{"formula": "hydroxylated (-111) surface of monoclinic ZrO2 with 4.5 bridging OH groups per nm²", "case": "surface O atom (bonded to 3 Zr, and to Zn of the adsorbate; 1.2 Å below the adsorbate-free surface's top heavy atom) beside intact adsorbed ZnEt2, coverage 0.75 × 10¹⁴ cm⁻²", "xc": "PBEsol ΔSCF on r2SCAN+rVV10 geometries", "remark": "its lab check passed, but had no case like this; a bond of the surface opens", "O 1s BE (vs. E_vac of the adsorbate-free surface, one-point calibration to experiment) [eV]": 534.56, "O 1s binding energy shift relative to the substrate peak [eV]": -0.27}
{"formula": "amorphous Ta2O5 surface at a coverage of 4.7 OH per nm²", "case": "O atom (in C8H20N2OTa; bonded to H and Ta) of the adsorbed product of the step O-Ta(NtBu)(NEt2)2* + H2O → O-Ta(NtBu)(NEt2)(OH)* + HNEt2 (earlier: Ta(NtBu)(NEt2)3 binds at O-H and loses NEt2 as HNEt2), coverage 0.79 × 10¹⁴ cm⁻²", "xc": "HSE06 ΔSCF on r2SCAN+rVV10 geometries", "remark": "its lab check passed, but had no case like this; one small patch, and a learned potential made the glass; the surface is metastable, as it has a lower form; the product may have lower forms", "O 1s BE (vs. E_vac of the adsorbate-free surface, one-point calibration to experiment) [eV]": 536.96, "O 1s binding energy shift relative to the substrate peak [eV]": 1.64}
{"formula": "OH-terminated m-HfO2(-111) (terminal OH: 2.3 nm⁻², bridging OH: 2.3 nm⁻²)", "case": "surface O atom (bonded to H and Hf, and to Ru of the adsorbate; 0.1 Å above the adsorbate-free surface's top heavy atom) beside the adsorbed product of the step Ru(dmbd)(CO)3 → Ru(dmbd)(CO)2* + CO (dmbd = 2,3-dimethylbutadiene), coverage 0.76 × 10¹⁴ cm⁻²", "xc": "PBEsol ΔSCF on r2SCAN+rVV10 geometries", "remark": "its lab check passed, but had no case like this; the product may have lower forms", "O 1s BE (vs. E_vac of the adsorbate-free surface, one-point calibration to experiment) [eV]": 536.39, "O 1s binding energy shift relative to the substrate peak [eV]": 1.04}
{"formula": "clean Cu(111) surface", "case": "O atom (in ClO2W; bonded to W, and to Cu of the surface; one of 2 alike) of reacted WO2Cl2 (split into ClO2W (on Cu) and Cl (on Cu)), coverage 1.14 × 10¹⁴ cm⁻²", "xc": "PBEsol ΔSCF on r2SCAN+rVV10 geometries", "remark": "its lab check passed, but had no case like this; other products may be lower", "BE(O 1s) relative to the Fermi edge with single-line experimental calibration [eV]": 530.40}
{"formula": "α-cristobalite SiO2(101) with 4.9 single silanols per nm²", "case": "O atom (in C12H21O5Ti; bonded to 2 O) of the adsorbed product of the step O-Ti(C5Me5)(OMe)2* + O3 → O-Ti(OMe)2(C5Me5O3)* (earlier: Ti(C5Me5)(OMe)3 binds at O-H and loses OMe as MeOH), coverage 0.61 per nm²", "xc": "HSE06 ΔSCF on r2SCAN+rVV10 geometries", "remark": "its lab check passed, but had no case like this; the product may have lower forms; less sure, as electrons probably drifted into a level that the hole pulls down", "O 1s BE (vs. E_vac of the adsorbate-free surface, one-point calibration to experiment) [eV]": 540.33, "O 1s binding energy shift relative to the substrate peak [eV]": 2.38}
{"formula": "Ge(100)-(2×1) with the dangling bond of every dimer atom saturated by one H", "case": "O atom (bonded to 2 Ge of the surface) of reacted RuO4 (split into GeHO3Ru (with GeH from the slab, on Ge) and O (on Ge)), coverage 0.78 × 10¹⁴ cm⁻²", "xc": "PBEsol ΔSCF on r2SCAN+rVV10 geometries", "remark": "its lab check passed, but had no case like this; other products may be lower", "O 1s BE (vs. E_vac of the adsorbate-free surface, one-point calibration to experiment) [eV]": 534.49}
{"formula": "clean W(110) surface", "case": "O atom (in C4O4W; bonded to C, and to W of the surface) of the adsorbed product of the step W(CO)5* → W(CO)4* + CO* (earlier: W(CO)6 dissociates at its bond to CO), coverage 0.88 × 10¹⁴ cm⁻²", "xc": "RPBE ΔSCF on r2SCAN+rVV10 geometries", "remark": "its lab check passed, but had no case like this; the product may have lower forms", "BE(O 1s) relative to the Fermi edge with single-line experimental calibration [eV]": 530.76}
{"formula": "AlN(0001) with 75% OH and 25% H2O on the top-layer Al sites", "case": "surface O atom (bonded to Al, and to Si of the adsorbate; 0.1 Å above the adsorbate-free surface's top heavy atom) beside intact adsorbed SiCl4, coverage 1.00 × 10¹⁴ cm⁻²", "xc": "PBEsol ΔSCF on r2SCAN+rVV10 geometries", "remark": "its lab check passed, but had no case like this; the slab has an unscreened polarization field; the surface is metastable, as it has a lower form; partly dissociated, with a bond stretched by over 18%; the slab's own field lowers the top's lines by roughly 0.55 eV against the substrate's; a bond of the surface opens", "O 1s BE (vs. E_vac of the adsorbate-free surface, one-point calibration to experiment) [eV]": 535.94}
{"formula": "TiN(111), with a full layer of NH in the places of the next N", "case": "O atom (bonded to Ti of the surface) of adsorbed atomic O, coverage 1.08 per nm²", "xc": "r2SCAN ΔSCF on r2SCAN+rVV10 geometries", "remark": "its lab check passed, but had no case like this; an idealized termination; a bond of the surface opens", "BE(O 1s) relative to the Fermi edge with single-line experimental calibration [eV]": 529.06}
{"formula": "hydroxylated hexagonal La2O3(0001) (10.0 OH/nm²)", "case": "surface O atom (bonded to H and 2 La, and to Al of the adsorbate; 0.2 Å above the adsorbate-free surface's top heavy atom) beside the adsorbed product of the step O-H* + AlMe3 → O-AlMe2* + CH4, coverage 0.83 × 10¹⁴ cm⁻²", "xc": "PBEsol ΔSCF on r2SCAN+rVV10 geometries", "remark": "its lab check passed, but had no case like this; one of several forms of this termination; the surface is metastable, as it has a lower form; the product may have lower forms; a little less sure, as it converged slowly", "O 1s BE (vs. E_vac of the adsorbate-free surface, one-point calibration to experiment) [eV]": 535.41}
{"formula": "hydroxylated wurtzite ZnO(0001) (5.6 bridging OH/nm²)", "case": "surface O atom (bonded to H and Zn, and to Ta of the adsorbate; donating an H bond to O; 0.4 Å above the adsorbate-free surface's top heavy atom) beside the adsorbed product of the step O-H* + Ta(NMe2)5 → O-Ta(NMe2)4* + HNMe2, coverage 0.92 × 10¹⁴ cm⁻²", "xc": "r2SCAN ΔSCF on r2SCAN+rVV10 geometries", "remark": "its lab check passed, but had no case like this; the slab has an unscreened polarization field; the slab's own field lowers the top's lines by roughly 0.2 eV against the substrate's; the product may have lower forms", "O 1s BE (vs. E_vac of the adsorbate-free surface, one-point calibration to experiment) [eV]": 533.89, "O 1s binding energy shift relative to the substrate peak [eV]": 0.62, "initial-state O 1s chemical shift referenced to the substrate signal [eV]": -0.16}
{"formula": "clean (001) face of TiSi2 in the C54 structure", "case": "O atom (bonded to C; O-C 1.14 Å) of intact adsorbed Mo(CO)6, coverage 0.64 × 10¹⁴ cm⁻²", "xc": "PBEsol ΔSCF on r2SCAN+rVV10 geometries", "remark": "its lab check passed, but had no case like this; the thin slab distorts; the surface is metastable, as it has a lower form; at best metastable, as a reacted form is lower", "BE(O 1s) relative to the Fermi edge with single-line experimental calibration [eV]": 532.90}
{"formula": "amorphous InGaZnO4 surface at a coverage of 6.9 OH per nm²", "case": "surface O atom (bonded to 2 Ga, and to Ta of the adsorbate; 1.5 Å below the adsorbate-free surface's top heavy atom) beside the adsorbed product of the step O-Ta(NtBu)(NEt2)2* + H2O → O-Ta(NtBu)(NEt2)(OH)* + HNEt2 (earlier: Ta(NtBu)(NEt2)3 binds at O-H and loses NEt2 as HNEt2), coverage 0.86 × 10¹⁴ cm⁻²", "xc": "r2SCAN ΔSCF on r2SCAN+rVV10 geometries", "remark": "its lab check passed, but had no case like this; one small patch, and a learned potential made the glass; the surface is metastable, as it has a lower form; the product may have lower forms", "O 1s BE (vs. E_vac of the adsorbate-free surface, one-point calibration to experiment) [eV]": 535.26, "O 1s binding energy shift relative to the substrate peak [eV]": 0.72, "initial-state O 1s chemical shift referenced to the substrate signal [eV]": 0.26, "final-state (screening) contribution to the O 1s binding energy shift from the substrate line [eV]": 0.46}
{"formula": "surface-hydroxylated (0001) α-Al2O3 (areal density of bridging OH = 15.3 nm⁻²)", "case": "surface O atom (bonded to H and 2 Al, and to Al of the adsorbate; donating 2 H bonds to O; 0.1 Å above the adsorbate-free surface's top heavy atom) beside intact adsorbed AlH3(NMe3), coverage 0.73 × 10¹⁴ cm⁻²", "xc": "HSE06 ΔSCF on r2SCAN+rVV10 geometries", "remark": "its lab check passed, but had no case like this", "O 1s BE (vs. E_vac of the adsorbate-free surface, one-point calibration to experiment) [eV]": 536.12, "O 1s binding energy shift relative to the substrate peak [eV]": 1.96}
{"formula": "Mo(110)-(2×1) with 0.5 ML of O in threefold hollow sites", "case": "surface O atom (bonded to 3 Mo, and to Hf of the adsorbate; 0.2 Å above the adsorbate-free surface's top heavy atom) beside intact adsorbed HfCp2Cl2, coverage 0.89 × 10¹⁴ cm⁻²", "xc": "r2SCAN ΔSCF on r2SCAN+rVV10 geometries", "remark": "its lab check passed, but had no case like this", "BE(O 1s) relative to the Fermi edge with single-line experimental calibration [eV]": 530.72}
{"formula": "clean Pt(111) surface", "case": "O atom (in CO; bonded to C) of the adsorbed product of the step W(CO)6 → W(CO)5* + CO*, coverage 0.94 × 10¹⁴ cm⁻²", "xc": "PBEsol ΔSCF on r2SCAN+rVV10 geometries", "remark": "its lab check passed, but had no case like this; the program warned about the relaxation's electronic state; the product may have lower forms", "BE(O 1s) relative to the Fermi edge with single-line experimental calibration [eV]": 530.43}